DFT results

- trigonal NiO6PtSr2 (P-3m1): hybrid DFT (HSE06) computed VBM–CBM gap 2.5 eV